formula	symmetry	case	theory	remark	¹⁷⁷Hf A-tensor eigenvalue of smallest magnitude [MHz]	intermediate-magnitude principal value of the ¹⁷⁷Hf hyperfine tensor [MHz]	largest-magnitude principal value of the ¹⁷⁷Hf hyperfine tensor [MHz]
monoclinic HfO<sub>2</sub>	P2<sub>1</sub>/c	Au<sub>i</sub>, charge +2, spin 1/2, about Ci symmetry, nucleus: Hf with 7 O at 2.02 to 2.26 Å and 1 Au at 2.61 Å, 2.61 Å from the atom with the most spin, mean of 2 alike	hybrid DFT (HSE06)	hardly checked against measurements for such a metal; this charge is never the stable one; the isotropic part lacks core polarization	-8.08	-8.59	-10.1
HfO<sub>4</sub>Zr	Pc	V<sub>O</sub>-V<sub>Zr</sub>, polar orthorhombic phase, Hf and Zr in alternate (001) planes, charge -3, spin 1/2, on the O site with 1 Hf and 2 Zr at a mean 2.11 Å, about C1 symmetry, nucleus: Hf with 7 O at 2.03 to 2.28 Å, 3.5 Å from the atom with the most spin	hybrid DFT (HSE06)	the isotropic part lacks core polarization	25.4	26.5	28.1